First-principles data

interstitial H near the a-HfO2/a-Al2O3 interface, distance to interface 1 = 1.0 Å, in a-Al2O3, CN(O) = 1 at q = +1, CN(Al) = 1 and CN(Hf) = 1 at q = -1 by hybrid DFT (HSE06) (remark: one site in one model) → net spin polarization N↑ − N↓ in charge state +1 0.00 μ_B, closest-neighbor bond length of the H atom, to O, charge state +1 0.984 Å, IAO charge on the hydrogen atom (q = +1) 0.38 e